DFT results

r²SCAN+rVV10 gives the reaction Cl* + SiMe3* → SiMe3Cl (ligand's removal by a reducing agent's fragment; following SiMe3Cl → SiMe3* + Cl*; the grafted Si is bonded to one Ir of the surface) on bare Ir(111) surface (1.02 nm² cell) (remark: not checked against measurements) an activation barrier of 1.58 eV and a reverse activation energy from the adsorbed products of 0.89 eV.

HSE06 predicts that Si_Ga close to the interface of the a-SiO2/a-InGaZnO4 heterostructure, model no. 2 (4.2 Å into the amorphous InGaZnO4 from interface 1) (remark: one site in one model; shallow levels aren't counted) has a Fermi-level-independent charge state in the band gap of amorphous InGaZnO4 of 1 e.

HSE06 on r²SCAN geometries gives an O atom (neighbours In at 2.08 Å (which has 3 O), In at 2.12 Å (5 O), In at 2.29 Å (6 O); 2.53 Å from the defect) at an O vacancy (charge +1; the missing O was bonded to 4 In; nearest metals In at 1.7 Å, In at 2.4 Å, In at 2.5 Å, In at 2.8 Å and Zn at 3.6 Å) in amorphous oxide of In and Zn in the atomic ratio 2:1 (remark: not checked against measurements; a learned potential made the glass; it may ionize in a larger cell; this form is never the stable one in HSE06) a contact hyperfine parameter for O-17 of -30.2 MHz, a ¹⁷O hyperfine principal value (smallest in magnitude) of -17.2 MHz, an intermediate-magnitude principal value of the ¹⁷O hyperfine tensor of -17.6 MHz and a principal value of A(¹⁷O) with the largest magnitude of -55.9 MHz.

transition-state theory on r²SCAN+rVV10 gives the reaction RuO4 → RuO3* + O* at a full inhibitor layer of hexafluoroacetylacetone (enol) (bound by Hhfac → C5HO2F6* + ½ H2; 2.5 per nm²), less one molecule per cell, on bare Ru(0001) surface (1.57 nm² cell, gas at 10 Pa) (remark: not checked against measurements; from a constrained structure, not a true saddle; the inhibitors move aside, over an unknown barrier; with estimated vibrations) an Arrhenius activation energy for reaction from the adsorbed state (250 °C) of 0.43 eV, a log10 of the prefactor of the reaction from the adsorbed state in s⁻¹ at 250 °C of 13.2, a log10 of the rate constant from the adsorbed state in s⁻¹ at 250 °C of 9.1, a log kb (base 10, backward reaction, s⁻¹) at 250 °C of 3.9 and a log10 of the reaction probability at 250 °C of 0.0.

r²SCAN+rVV10 predicts that Ba-doped SrTiO3 perovskite (3 Ba replacing Sr per 4 f.u.) (lowest arrangement found, (001) film at -1% biaxial strain, space group Pm) (remark: not checked against measurements; functionals give different space groups; for one orientation of the dopants) has an O-projected weight of the valence band edge of 0.99 and a Ti contribution to the conduction band minimum of 0.95.

CCSD(T)//ωB97X-D3(BJ) gives the gas-phase dissociative ionization e⁻ + SnH2Me → SnH2 + CH3⁺ + 2 e⁻ (remark: not checked against measurements) a 0 K thermochemical threshold energy of 11.50 eV.

harmonic transition-state theory on RPBE//rev-vdW-DF2 predicts that Ti(CH3)Cl3* dissociation into TiCl3* and CH3* on the N/Ti-terminated TiN(100) surface has a base-10 logarithm of the forward reaction rate constant in s⁻¹ at 200 °C of -1.8, a base-10 logarithm of the forward reaction rate constant in s⁻¹ at 300 °C of 0.9, a base-10 logarithm of the forward reaction rate constant in s⁻¹ at 400 °C of 2.8, a base-10 logarithm of the per-site reverse rate constant in s⁻¹ at 300 °C and unit coverages of 5.2 and a common logarithm of the reaction probability per molecule striking the surface from the gas at 300 °C of -4.5.

HSE06-D3//r²SCAN+rVV10 gives MeOH adsorbed on α-cristobalite SiO2(101) with 2.4 OSiMe3 and 2.4 OH per nm² (coverage 0.61 per nm², intact) (remark: not checked against measurements; one of several forms of this termination) an E_slab+ads − E_slab − E_ads,free of -0.72 eV.

r²SCAN+rVV10 predicts that the band of the Si-H stretch of SiH bonded to three C (the higher in wavenumber of 2 such; 2 modes per cell) at the reacting site after the step Si-H* + HfCl4 → Si-HfCl3* + HCl on 4H-SiC(0001), with one H on each top Si atom (1.0 nm² cell) (remark: the product may have lower forms) has an average bond length for the stretching mode of 1.482 angstrom and a k∥ (Cartesian, interatomic, along the bond) of 16.4 eV/Å².

ωB97M-V//ωB97X-D3(BJ) predicts that the gas-phase dissociative electron attachment e⁻ + Zn(Me-amd) → Zn + Me-amd⁻ (Me-amd: N,N'-dimethylacetamidinato) (remark: not checked against measurements) has a 0 K thermochemical threshold energy of -0.56 eV.

PBEsol gives antipolar orthorhombic (Pbca) ZrO2 with Y on 6.25% of the cation sites and compensating vacancies on 1.56% of the O sites (clamped to the polar phase's (111) plane at +2% biaxial strain, in its own lowest orientation, one quasi-random Zr30Y2O63 cell) (remark: not checked against measurements) a smallest pseudocubic lattice constant of 5.089 angstrom, a bpc (apc ≤ bpc ≤ cpc) of 5.138 angstrom and a longest edge of the pseudocubic cell of 5.293 angstrom.

r2SCAN predicts that polar orthorhombic (Pca21) ZrO2 with Al on 6.25% of the cation sites and compensating vacancies on 1.56% of the O sites ((001) film at 0% biaxial strain, one quasi-random Zr30Al2O63 cell) (remark: not checked against measurements) has a calculated Eg (counting any defect levels) of 4.1 eV.